Simulation summary

Calculations on Cs2LiMnO4 (Cmc21) with r²SCAN+U yield a rms displacement at 298 K (Mn, a) of 0.094 Å, a rms displacement at 298 K (Mn, b) of 0.120 Å, a rms displacement at 298 K (Mn, c) of 0.106 Å, a rms displacement at 298 K (O, a) of 0.129 Å, a rms displacement at 298 K (O, b) of 0.156 Å and a rms displacement at 298 K (O, c) of 0.134 Å.
With r²SCAN, we obtain for zirconium nitride (Zr3N2) (Immm, No. 71) a rms displacement at 298 K (Zr, a) of 0.055 Å, a rms displacement at 298 K (Zr, b) of 0.062 Å, a rms displacement at 298 K (Zr, c) of 0.058 Å, a rms displacement at 298 K (N, a) of 0.064 Å, a rms displacement at 298 K (N, b) of 0.064 Å and a rms displacement at 298 K (N, c) of 0.066 Å.
Calculations on C8H10N4NiO6S2 (P-1) with r²SCAN+rVV10 yield a rms displacement at 298 K (O, a) of 0.141 Å, a rms displacement at 298 K (O, b) of 0.137 Å, a rms displacement at 298 K (O, c) of 0.112 Å, a rms displacement at 298 K (N, a) of 0.119 Å, a rms displacement at 298 K (N, b) of 0.120 Å and a rms displacement at 298 K (N, c) of 0.096 Å.
With r²SCAN, we obtain for Zr4ON3 (Cmmm) a rms displacement at 298 K (N, a) of 0.069 Å, a rms displacement at 298 K (N, b) of 0.067 Å and a rms displacement at 298 K (N, c) of 0.065 Å.
Calculations on monoclinic CsHSO4 with r²SCAN yield a rms displacement at 298 K (S, a) of 0.140 Å, a rms displacement at 298 K (S, b) of 0.143 Å, a rms displacement at 298 K (S, c) of 0.148 Å, a rms displacement at 298 K (O, a) of 0.181 Å, a rms displacement at 298 K (O, b) of 0.193 Å and a rms displacement at 298 K (O, c) of 0.194 Å.
With r²SCAN, we obtain for niobium manganese silicide (NbMnSi) (P-62m, No. 189) a rms displacement at 298 K (Nb, c) of 0.056 Å, a rms displacement at 298 K (Nb, perpendicular to c) of 0.057 Å, a rms displacement at 298 K (Mn, c) of 0.069 Å, a rms displacement at 298 K (Mn, perpendicular to c) of 0.060 Å, a rms displacement at 298 K (Si, c) of 0.061 Å and a rms displacement at 298 K (Si, perpendicular to c) of 0.064 Å.
Calculations on ordered Cd0.25Zn0.75Se (Amm2, No. 38) with r²SCAN+rVV10 yield a rms displacement at 298 K (Se, a) of 0.105 Å, a rms displacement at 298 K (Se, b) of 0.107 Å and a rms displacement at 298 K (Se, c) of 0.105 Å.
Calculations on calcium nickel oxide (Ca3Ni2O7) (Cmc2_1, No. 36) with r²SCAN+U yield a rms displacement at 298 K (O, a) of 0.088 Å, a rms displacement at 298 K (O, b) of 0.088 Å and a rms displacement at 298 K (O, c) of 0.092 Å.
Calculations on Sr3LaMnCrO8 (Amm2, No. 38) with r²SCAN+U yield a rms displacement at 298 K (Mn, a) of 0.050 Å, a rms displacement at 298 K (Mn, b) of 0.051 Å, a rms displacement at 298 K (Mn, c) of 0.060 Å, a rms displacement at 298 K (Cr, a) of 0.052 Å, a rms displacement at 298 K (Cr, b) of 0.051 Å and a rms displacement at 298 K (Cr, c) of 0.061 Å.
Calculations on V2OF4 (C2/c) with r²SCAN+U yield a rms displacement at 298 K (F, a) of 0.105 Å, a rms displacement at 298 K (F, b) of 0.097 Å and a rms displacement at 298 K (F, c) of 0.093 Å.
With r²SCAN, we obtain for BaHf4(PO4)6 (R-3, No. 148) a rms displacement at 298 K (Ba, c) of 0.066 Å, a rms displacement at 298 K (Ba, perpendicular to c) of 0.199 Å, a rms displacement at 298 K (Hf, c) of 0.061 Å, a rms displacement at 298 K (Hf, perpendicular to c) of 0.069 Å, a rms displacement at 298 K (P, c) of 0.073 Å and a rms displacement at 298 K (P, perpendicular to c) of 0.072 Å.
Calculations on Sr3(BO3)As (P63/mmc) with r²SCAN yield a rms displacement at 298 K (O, c) of 0.115 Å and a rms displacement at 298 K (O, perpendicular to c) of 0.080 Å.